We ran DFT (PBEsol) on In5N2P3 (#8) and found that its G_Hill is 36.10 GPa, its VRH Young's modulus is 94.78 GPa, its ν_VRH is 0.313, its Vickers hardness H_V from an empirical formula is 5.451 GPa, its longitudinal sound velocity v_l (polycrystalline) is 4.895 km s⁻¹ and its v_t (polycrystal) is 2.554 km s⁻¹. When a neutral Mg-site vacancy (site 2 of 2) in Mg2Zn5S7 (#160) (calculated in a cell of 42 atoms) is calculated with DFT (PBEsol) (remark: doubtful: the moment doesn't fit the electron count, so bands are partly filled on this k-mesh), the total magnetization of the cell is 1.365 μ_B and the maximum local spin moment is 0.245 μ_B.